Calculated properties

When a surface Ir atom (bonded to 9 Ir, and to B of the adsorbate; 0.1 Å above the adsorbate-free surface's top heavy atom) beside reacted BH3 (split into BH (on Ir) and 2 × H (on Ir)) on bare Ir(111) (coverage 0.98 per nm²) is calculated with r2SCAN on r2SCAN+rVV10 geometries (remark: other products may be lower), the Bader charge of Ir (ground state) is -0.20 e and the Bader charge of Ir (with the core hole, counting its charge) is -0.34 e.